| Crystal | System | Functional | Remark | Electronic energy of the first intermediate relative to the separated reactants (adduct) [kJ/mol] | Electronic energy of the second transition state relative to the separated reactants (Si-O forms) [kJ/mol] | Electronic energy of the second intermediate relative to the separated reactants (adduct) [kJ/mol] | Electronic energy of the third transition state relative to the separated reactants (H transfer) [kJ/mol] |
|---|---|---|---|---|---|---|---|
| rupture of the Si–O bond of SiF3-OSi(OH)3 (a molecular model of SiO2) by F⁻-assisted water attack in aqueous medium | microsolvated by 3 extra waters, 1 mol/L etchant, associative route | ωB97M-V/SMD//B3LYP-D4 | this method missed its lab check | -101.8 | -66.9 | -92.2 | -65.3 |